Calculated properties

Crystal	Case	Functional	Remark	Result
gas-phase formation of WH3(O)Cl and AlH2Cl from WH2(O)Cl2 and AlH3 via ligand exchange	-	ωB97M-V//ωB97X-D3(BJ)	not checked against measurements	ΔrH(298 K) -65.6 kJ/mol; molar Gibbs energy change on reaction at 100 °C and a pressure of 1 bar -71.6 kJ/mol; molar Gibbs energy change on reaction at 200 °C and a pressure of 1 bar -73.2 kJ/mol; molar Gibbs energy change on reaction at 300 °C and a pressure of 1 bar -74.8 kJ/mol; molar Gibbs energy change on reaction at 400 °C and a pressure of 1 bar -76.4 kJ/mol
monoclinic hafnium dioxide	Nb_Hf-Al_Hf associate, charge state +1, total spin 1/2, approximate point group C1	PBEsol on HSE06 geometries	a lower, rearranged state exists	spin population summed over all Al atoms -0.01 electrons; spin population summed over all Hf atoms -0.03 electrons; spin population summed over all Nb atoms 0.00 electrons; spin population summed over all O atoms 1.04 electrons